Within PBEsol on HSE06 geometries, La on Hf's site next to a vacancy of O in monoclinic HfO2 (P21/c) (charge -2, spin 1/2, on the O site with 3 Hf at a mean 2.08 Å, about C1 symmetry, nucleus: Hf with 6 O at 2.03 to 2.31 Å, 3.24 Å from the atom with the most spin) is found to have a spin-up minus spin-down electron count in the atom's Voronoi cell of 0.043 electrons.
Within DD-PBE0 on HSE06 geometries, interstitial Zr in diamond cubic Si (Fd-3m) (charge +1, spin 3/2, about Td symmetry, nucleus: Si with 4 Si at 2.35 to 2.36 Å, 8.06 Å from the atom with the most spin, mean of 24 alike) is found to have a spin-up minus spin-down electron count in the atom's Voronoi cell of 0.005 electrons.
Within r2SCAN on HSE06 geometries, a cobalt-for-silicon substitution in 4H-silicon carbide (4H polytype, charge -2, spin 3/2, on the hexagonal site of Si, about C3v symmetry, nucleus: Co with 4 C at 2.02 to 2.03 Å, part of the defect and with the most spin) is found to have a spin-up minus spin-down electron count in the atom's Voronoi cell of 2.296 electrons.
Within DD-PBE0 on HSE06 geometries, a phosphorus-for-silicon substitution next to an oxygen interstitial in β-silicon nitride (No. 176) (charge 0, spin 1/2, about Cs symmetry, nucleus: Si with 4 N at 1.72 to 1.73 Å, 1.72 Å from the atom with the most spin, mean of 2 alike) is found to have a spin-up minus spin-down electron count in the atom's Voronoi cell of 0.010 electrons.
Within r2SCAN on HSE06 geometries, Mg on Sn's site in rutile SnO2 (P42/mnm) (charge +1, spin 3/2, about Cs symmetry, nucleus: Sn with 6 O at 2.01 to 2.16 Å, 2.16 Å from the atom with the most spin, mean of 2 alike) (remark: a lower, rearranged state exists; the ground state is unsure) is found to have a spin-up minus spin-down electron count in the atom's Voronoi cell of -0.008 electrons.
Within PBEsol on HSE06 geometries, Cu on Si's site in alpha-quartz SiO2 (P3221) (charge 0, spin 3/2, about C2 symmetry, nucleus: Si with 4 O at 1.61 Å, 5.84 Å from the atom with the most spin, mean of 2 alike) is found to have a spin-up minus spin-down electron count in the atom's Voronoi cell of 0.001 electrons.
Within r2SCAN on HSE06 geometries, a copper-for-zinc substitution next to a missing oxygen atom in ZnO (zinc(II) oxide) (charge +2, spin 1/2, about Cs symmetry, nucleus: Cu with 3 O at 1.85 to 1.89 Å, part of the defect and with the most spin) is found to have a spin-up minus spin-down electron count in the atom's Voronoi cell of 0.618 electrons.